Simulation summary

Compound & Space group & Case & Theory & Lattice parameter a [Å] & Length of lattice vector c [Å] & Average distance from the dopant site to its 6 nearest neighbors [Å] & Volumetric strain based on volume per atom [%] \\
\hline
1T-TiTe2 & P-3m1 & Al substituting for Ti, 1 in 9 & r²SCAN+D3(BJ) & 3.806 & 6.520 & 2.763 & 0.924 \\